First-principles data

3C-SiC, vanadium incorporated on the C sublattice by HSE => distance between V and its nearest neighbor C in the +3 charge state 1.99 angstrom, off-center displacement of V (charge state +3) 1.55 angstrom, distance between V and its nearest neighbor C in the +2 charge state 2.01 angstrom, off-center displacement of V (charge state +2) 1.49 angstrom, distance between V and its nearest neighbor C in the +1 charge state 2.12 angstrom, off-center displacement of V (charge state +1) 1.30 angstrom